DFT results

Te20O41 (space group P1); r2SCAN meta-GGA; ρ: 5.50 g/cc
KPaHf2N4 (space group R3m); r2SCAN meta-GGA; heat of formation: -1.59 eV per atom
orthorhombic Y2OS2 (space group Pnma, No. 62); r2SCAN meta-GGA; theoretical minimum direct energy gap: 2.59 eV
monoclinic silver tin selenide Ag2SnSe3 (space group Cc, No. 9); r2SCAN meta-GGA; heat of formation: -0.29 eV per atom